Simulation summary

We ran PBEsol on rescaled r²SCAN geometries on B trapped at a vacancy of Nb in Nb4N3 (space group I4/mmm) (the lowest of the inequivalent Nb sites) (remark: not checked against measurements; a site further from the vacancy may bind it more) and found that its common logarithm of the vacancy content per matrix atom that puts half of the B in B–vacancy complexes at 100 °C is 0.4, its common logarithm of the vacancy content per matrix atom that puts half of the B in B–vacancy complexes at 400 °C is -0.2 and its common logarithm of the vacancy content per matrix atom that puts half of the B in B–vacancy complexes at 800 °C is -0.5.
We ran RPBE on rescaled r²SCAN geometries on one B atom captured by the Si monovacancy in Ti5Si3 (space group P63/mcm) (remark: not checked against measurements) and found that its common logarithm of the vacancy content per matrix atom that puts half of the B in B–vacancy complexes at 100 °C is -22.2, its common logarithm of the vacancy content per matrix atom that puts half of the B in B–vacancy complexes at 400 °C is -12.9 and its common logarithm of the vacancy content per matrix atom that puts half of the B in B–vacancy complexes at 800 °C is -8.6.